compound & system & method & remark & result \\
\hline
diamond-cubic Ge & Li$_{\mathrm{Ge}}$, charge state -1, 2 unpaired electrons & HSE06 hybrid DFT & rough, as its electronic state depends on the k-points & minimum lithium–germanium separation r$_{min}$ 2.40 Å; d(Li–Ge) for the 2nd–4th nearest Ge atoms 2.43 Å \\
zinc-blende Ge$_{0.5}$Si$_{0.5}$ & Li$_{\mathrm{i}}$, modeled as ordered, charge state q = +1 & GGA-PBEsol & - & d_Li–Ge (4 nearest Ge) 2.49 Å; Li–Ge stretching force constant for the 4 nearest Ge neighbors 2.4 eV/Å²; d_Li–Si (6 nearest Si) 2.80 Å; Li–Si stretching force constant for the 6 nearest Si neighbors 0.8 eV/Å² \\